Calculated properties

According to r2SCAN, Sc2NbO5 (space group P-1) has a net magnetization of 0.0 μB per atom.
At the r2SCAN level, BaNi3Se4 (space group I-42m) shows a net magnetization of 0.1 μB per atom.
According to r2SCAN+rVV10, ordered LaSb0.8P0.2 (space group R-3m, rhombohedral) has a net magnetization of 0.0 μB per atom.
At the r2SCAN level, CdNaOF (space group P4/mmm, tetragonal) shows a net magnetization of 0.0 μB per atom.
According to r2SCAN+rVV10, Y2GaP3 (space group R3m) has a net magnetization of 0.0 μB per atom.
According to r2SCAN+rVV10, Mn3CoP3 (space group C2/m) has a net magnetization of 0.5 μB per atom.
At the r2SCAN level, Chevrel phase Mo6CaS8 shows a net magnetization of 0.0 μB per atom.
At the r2SCAN level, Ba2PtHfO6 (space group P63/mmc) shows a net magnetization of 0.0 μB per atom.